DFT results

According to r2SCAN+rVV10 with HSE06 band edges, a Be (10-10) contact to ferroelectric orthorhombic ZrO2 (100) (remark: this method failed a lab check: a barrier's change between two metals on one substrate) has a barrier height ΦBn of 0.88 eV and a barrier height ΦBp of 4.62 eV.

At the r2SCAN with HSE06 band edges level, Ni2Si in contact with Si (110), with Ga segregated at the interface (remark: this method failed its lab check) shows a barrier height ΦBn of 0.45 eV and a barrier height ΦBp of 0.67 eV.

According to r2SCAN with HSE06 band edges, α-FeSi2 in contact with Si (111), with P segregated at the interface (remark: this method failed its lab check) has a barrier height ΦBn of 0.52 eV and a barrier height ΦBp of 0.60 eV.

According to r2SCAN+rVV10 with HSE06 band edges, a PtCoO2 (01-12) contact to AuBr (001) (remark: this method failed a lab check: a barrier's change between two metals on one substrate) has a barrier height ΦBn of 1.36 eV and a barrier height ΦBp of 1.14 eV.

According to r2SCAN with hybrid band edges, an a-La0.8Mg0.2O1.4/Ga2AsSb gate stack (remark: a learned potential made the glass; this method failed its lab check) has an electron tunneling barrier of 2.457 eV and a hole tunneling barrier of 2.331 eV.

At the r2SCAN+rVV10 with HSE06 band edges level, a Sn (100) contact to Te2SO7 (110) (remark: this method failed a lab check: a barrier's change between two metals on one substrate) shows a barrier height ΦBn of 1.85 eV and a barrier height ΦBp of 2.98 eV.

At the r2SCAN+rVV10 with HSE06 band edges level, a V8N (110) contact to NiO (100) (remark: this method failed a lab check: a barrier's change between two metals on one substrate) shows a barrier height ΦBn of 2.40 eV and a barrier height ΦBp of 2.23 eV.

At the r2SCAN with HSE06 band edges level, Tm on ZnTe(001) (remark: this method failed a lab check: a barrier's change between two contacts on one III–V crystal; this method failed a lab check: a barrier's change between two nitrides or other such compounds on Si or Ge; 4f levels left out) shows a barrier height ΦBn of 0.60 eV and a barrier height ΦBp of 1.36 eV.

At the r2SCAN with hybrid band edges level, an a-Ti0.6Al0.4O1.8/SiGe gate stack (remark: a learned potential made the glass; this method failed its lab check) shows an electron tunneling barrier of 0.784 eV and a hole tunneling barrier of 3.682 eV.

At the r2SCAN with HSE06 band edges level, NbSn2 in contact with SiGe (110) (remark: this method failed its lab check) shows a barrier height ΦBn of 0.63 eV and a barrier height ΦBp of 0.40 eV.

At the r2SCAN with hybrid band edges level, an a-Sr0.6Sm0.4O1.2/GaN gate stack (remark: a learned potential made the glass; this method failed a lab check: barrier for electrons; 4f levels left out) shows an electron tunneling barrier of 1.144 eV.

According to r2SCAN+rVV10 with HSE06 band edges, monolayer phosphorene supported on Zr (10-10) (remark: the sheet didn't stay whole; this method failed a lab check: a barrier's change between two contacts, against spectra) has a barrier height ΦBn of 0.95 eV and a barrier height ΦBp of 0.567 eV.

At the r2SCAN with hybrid band edges level, an a-Si0.9Y0.1O1.95/GaN gate stack (remark: a learned potential made the glass; this method failed a lab check: barrier for electrons) shows an electron tunneling barrier of 3.755 eV.

At the r2SCAN+rVV10 with HSE06 band edges level, Ta(110) on In2O3(110) (bixbyite structure) shows a barrier height ΦBn of -0.64 eV.

According to r2SCAN with HSE06 band edges, Mg in contact with SiGe (110) has a barrier height ΦBn of 0.63 eV and a barrier height ΦBp of 0.41 eV.

At the r2SCAN+rVV10 with HSE06 band edges level, a WSi2 (001) contact to CdZnTe2 (001) [zincblende (100)] (remark: this method failed a lab check: a barrier's change between two metals on one substrate) shows a barrier height ΦBn of 0.69 eV and a barrier height ΦBp of 0.84 eV.